First-principles data

| Crystal | System | Method | Remark | Result |
|---|---|---|---|---|
| a-In-Zn-O (cation ratio In:Zn = 1:2) | Zn atom (bonded to 4 O; 2.83 Å from the defect) at interstitial H (charge -1; as H on metal; nearest metals Zn at 1.5 Å, In at 2.2 Å, Zn at 2.5 Å, In at 2.6 Å and Zn at 2.8 Å) | r2SCAN | such values missed their lab check; a learned potential made the glass; usually not the lowest form at this charge; includes a lasting rearrangement of the glass | quadrupole coupling C_Q of ⁶⁷Zn 18.8 MHz; field-gradient asymmetry η 0.85 |
| amorphous In-Ga oxide (In:Ga = 2:1) | O atom (bonded to 3 In and 1 Ga at 1.90 to 2.44 Å), defect-free, quenched sample 1 | HSE06 on r2SCAN geometries | such values missed their lab check; a learned potential made the glass | quadrupole coupling C_Q of ¹⁷O -2.80 MHz |
| Rh(211) with adsorbed CH3Cl | - | rev-vdW-DF2 | this method missed its lab check on binding energies | harmonic free energy of adsorption at 10 Pa (200 °C) 0.23 eV; harmonic free energy of adsorption at 10 Pa (300 °C) 0.44 eV; harmonic free energy of adsorption at 10 Pa (400 °C) 0.66 eV |
| the reaction SiF3N(CH3)2* → N(CH3)2* + SiF3* on Si-terminated NiSi2(111) | - | harmonic transition-state theory on RPBE//rev-vdW-DF2 | the reactant is unbound in this method, so this means little | log10 of the forward rate constant in s⁻¹ (200 °C) -1.5; log10 of the forward rate constant in s⁻¹ (300 °C) 0.6; log10 of the forward rate constant in s⁻¹ (400 °C) 2.0 |
| amorphous SiO2 with 4.1 OH per nm² | reaction O-[C3H9Si]* + WCl5 → O-WCl4* + [C3H9Si]Cl at a full inhibitor layer of (dimethylamino)trimethylsilane (bound by SiMe3(NMe2) + H* → SiC3H9* + C2H7N; 2.8 per nm²), 1.45 nm² cell, gas at 10 Pa | transition-state theory on r2SCAN+rVV10 | not checked against measurements; one patch of a glass that a learned potential made; the slab has a lower form; with estimated vibrations | log10 of the net rate per site in s⁻¹, ignoring competing reactions (250 °C) -14.2; log10 of the net rate per site in s⁻¹, ignoring competing reactions (400 °C) -11.1; log10 of the net rate per site in s⁻¹, ignoring competing reactions (550 °C) -9.1 |
| Si | platinum–sodium complex (Pt_Si–Na_i), total magnetic moment 1 μB for q = 0 and 0 μB for q = -1 | r2SCAN | the spin is unsure; such values missed their lab check | emission width at 0 K (hole capture at charge -1) 0.11 eV |
| amorphous In-Ga-Zn oxide (In:Ga:Zn = 2:1:3) | Zn atom (bonded to 4 O; 3.47 Å from the defect) at an O vacancy (charge +2; the missing O was bonded to 2 In, 1 Ga and 1 Zn; nearest metals In at 2.4 Å, In at 2.5 Å, Zn at 2.6 Å, Ga at 2.8 Å and Zn at 2.9 Å) | r2SCAN | such values missed their lab check; a learned potential made the glass | quadrupole coupling C_Q of ⁶⁷Zn -8.8 MHz; field-gradient asymmetry η 0.52 |
| B at an interstitial site of the Σ5 (310)[001] symmetrical tilt boundary in CsCl-structured RuAl | area per solute atom of 0.84 nm² | r2SCAN | not checked against measurements | segregation energy from an interstitial site in bulk RuAl (negative if bound) (most stable site) -1.36 eV |